First-principles data

| Crystal | Case | Functional | Remark | Result |
|---|---|---|---|---|
| bimolecular gas-phase exchange Pt(CH3)2(CO)2 + SiCl(CH3)3 → Pt(CH3)Cl(CO)2 + Si(CH3)4 | - | ωB97X-D3(BJ) | - | reaction entropy change ΔS at 298 K and a pressure of 1 bar -14.4 J/(mol K); ΔZPE of reaction -0.4 kJ/mol |
| the gas-phase silylation NiCp(NO) + SiH4 → Ni(SiH3)(NO) + CpH | - | ωB97X-D3(BJ) | spin-contaminated | reaction entropy change ΔS at 298 K and a pressure of 1 bar 67.8 J/(mol K); ΔZPE of reaction 1.4 kJ/mol |
| gas-phase protolysis Rh(C2H4)2(acac) + HI → Rh(C2H4)2I + Hacac | Hacac: acetylacetone (enol), acac: acetylacetonate | ωB97X-D3(BJ) | - | reaction entropy change ΔS at 298 K and a pressure of 1 bar 55.4 J/(mol K); ΔZPE of reaction 11.1 kJ/mol |
| reaction of HfCl3F with HF to form HfCl2F2 and HCl in the gas phase | - | ωB97X-D3(BJ) | - | reaction entropy change ΔS at 298 K and a pressure of 1 bar 7.0 J/(mol K); ΔZPE of reaction -4.5 kJ/mol |
| bimolecular gas-phase exchange MoF5 + SiH2I2 → MoF4I + SiH2FI | - | ωB97X-D3(BJ) | - | reaction entropy change ΔS at 298 K and a pressure of 1 bar -1.5 J/(mol K); ΔZPE of reaction 2.4 kJ/mol |
| reaction of RuCl4 with N2H4 to form Ru(NH2NH)Cl3 and HCl in the gas phase | - | ωB97X-D3(BJ) | a ground state's spin is unsure | reaction entropy change ΔS at 298 K and a pressure of 1 bar -8.4 J/(mol K); ΔZPE of reaction -7.3 kJ/mol |
| bimolecular gas-phase exchange SiF4 + SiH3N(CH3)2 → SiF3N(CH3)2 + SiH3F | - | ωB97X-D3(BJ) | - | reaction entropy change ΔS at 298 K and a pressure of 1 bar 2.9 J/(mol K) |
| gas-phase oxidative addition Rh(C2H4)Cp + PH3 → RhH(C2H4)(PH2)Cp | - | ωB97X-D3(BJ) | - | reaction entropy change ΔS at 298 K and a pressure of 1 bar -153.9 J/(mol K); ΔZPE of reaction 12.2 kJ/mol |
| bimolecular gas-phase exchange NiHCl + AlH3 → NiH2 + AlH2Cl | - | ωB97X-D3(BJ) | a ground state's spin is unsure | reaction entropy change ΔS at 298 K and a pressure of 1 bar 1.5 J/(mol K); ΔZPE of reaction -0.9 kJ/mol |
| the gas-phase protolysis Al(CH3)2Cl + HN(CH3)2 → Al(N(CH3)2)(CH3)Cl + CH4 | - | ωB97X-D3(BJ) | - | reaction entropy change ΔS at 298 K and a pressure of 1 bar -38.4 J/(mol K); ΔZPE of reaction -0.9 kJ/mol |
| gas-phase reaction SiCl3(CH2CH2CH3) + SiH(OSiH3)3 → SiHCl2(CH2CH2CH3) + SiCl(OSiH3)3 | second reactant: a molecular model of a hydride; surface modeled: silica | ωB97X-D3(BJ) | - | reaction entropy change ΔS at 298 K and a pressure of 1 bar 13.7 J/(mol K) |
| bimolecular gas-phase exchange RuHF4 + BH3 → RuH2F3 + BH2F | - | ωB97X-D3(BJ) | a species has a lower, rearranged form; a species is a high-lying doublet, not what would really form | reaction entropy change ΔS at 298 K and a pressure of 1 bar 23.3 J/(mol K); ΔZPE of reaction 6.2 kJ/mol |